DFT results

Within r²SCAN, LiTa3O8 (Cm) is found to have a density of 7.042 g/cm³, an average nearest-neighbor distance of 1.889 Å, a lattice parameter a of 12.96 Å, a lattice parameter b of 3.847 Å, a cell length c of 6.729 Å and a ∠(a, c) of the conventional cell of 107.7 degrees.
sodium silver bromide (NaAg₄Br₅) (I4/mmm, no. 139) (biaxially strained by -0.8% in the (001) plane) was studied in r²SCAN, where its minimum optical phonon frequency ω_min at the Γ point (imaginary modes negative) equals 21.49 cm⁻¹.
InCu2Sn4 (R-3m) was studied in r²SCAN+SOC, where its formation enthalpy equals 0.1 eV atom⁻¹.
Cd₃InGa₂Sb₃S₃ (Cm, no. 8) was studied in r²SCAN, where its formation enthalpy equals -0.5 eV atom⁻¹.